Computed values

GaP, tellurium-vacancy pair (Te<sub>P</sub>–V<sub>Ga</sub>), charge +1, spin 3/2, about C3v symmetry, nucleus: P with 3 Ga at 2.35 to 2.37 Å, with the most spin, mean of 3 alike / PBEsol on HSE06 geometries (remark: the ground state is unsure; not a gapped ground state in this method; the isotropic part lacks core polarization; in a test radical the isotropic part was over 25% off the all-electron value) / isotropic ³¹P hyperfine coupling a: 84.7 MHz / axial ³¹P hyperfine coupling b (A∥ = a + 2b): 53.3 MHz